First-principles data

We ran r2SCAN meta-GGA on Y6Mg5Ge (Cmmm, No. 65) and found that its interband ε2 (3 eV) is 11 and its interband ε2 (5 eV) is 5.8. We ran r2SCAN meta-GGA on Zr2Ni2Sb (P4/mbm) and found that its states at Fermi level with spin-orbit coupling is 0.41 per eV per atom.